Calculated properties

formula, symmetry, system, method, remark, result
ordered Zn0.5Hg0.5S0.25Se0.75, P3m1, -, Stillinger-Weber (force field), -, elastic constant C44 21.22 GPa; Poisson's ratio (Hill average) 0.326; longitudinal speed of sound in a polycrystal 3.814 km/s; transverse speed of sound in a polycrystal 1.936 km/s; elastic Debye temperature 222.0 K
CaB2SiO6, R-3, +2% biaxial strain in the (11-20) plane, RS-DDH, -, theoretical band gap 9.4 eV
CsZnInBr5Cl, P1, -, r2SCAN meta-GGA, -, electron effective mass 0.69 m_e
Rb2In2PbSn, P4mm, -, r2SCAN+rVV10, doubtful, density of states within about 0.2 eV of the Fermi level 0.184 states/eV per atom